Simulation summary

According to optB88-vdW, Tl3Cs2I2Br3 in No. 12 (remark: doubtful: it includes the strain energy of another functional's geometry) has an enthalpy of mixing ΔH_mix from the C2/m end members Cs2Tl3I5 and Cs2Tl3Br5 of 8.231 meV/atom.